With DFT (LDA), we obtain for a 2D form of ordered Hf0.25Zr0.5Ti0.25Se2 (P2/m) (2 layers) a VBM depth below vacuum of 5.76 eV. Calculations on ordered Ta0.5Nb0.5As0.5P0.5(1 0 0) surface (Imm2) (6.7 Å film) with DFT-PBEsol yield a density of states within about 0.2 eV of the Fermi energy of 0.536 states/eV per atom. Calculations on TiAl(11-20) surface (P-6m2) (7.1 Å film) with DFT-r2SCAN yield a density of states within about 0.2 eV of the Fermi energy of 0.731 states/eV per atom. Calculations on Zn substituting for In (site 1 of 4) in Au2In2SnSb (Pmm2) (1 in 8) with LAK yield a density of states within about 0.4 eV of the Fermi energy of 0.315 states/eV per atom.